1. SbSeI [P2<sub>1</sub>/c, monoclinic], As on the Se site, 1 of 12 replaced: r²SCAN+rVV10 (remark: doubtful: it includes the strain energy of another functional's geometry) substitution energy 1.57 eV